First-principles data

TaRhGe (space group F-43m) by r2SCAN meta-GGA -> electron effective mass 0.27 electron masses
InAu2Y (space group Fm-3m), at the lattice parameters of ZrAu2In by SCAN -> density of states within about 0.2 eV of the Fermi level 0.366 states/eV per atom
Pb3CdSe3Te (space group R3m) by DFT-LDA -> computed band gap 0.78 eV
PbCoRuO6 (space group P312), under an applied pressure of 4 GPa by r2SCAN meta-GGA -> change in volume -8.553 %
AgCuCl2 (space group P-4m2) by DFT (PBEsol) -> electron effective mass 0.16 electron masses
PtRh4Ti (space group F-43m) by r2SCAN meta-GGA -> lowest optical phonon at the zone centre (negative if imaginary) -134.8 cm⁻¹
Lu2Mn3NiGe4 (space group C222) by r2SCAN meta-GGA -> magnetic moment 1.09 μB per atom
LuLiS2 (space group I41/amd) by HSE06 hybrid DFT -> volume 19.7 Å³ per atom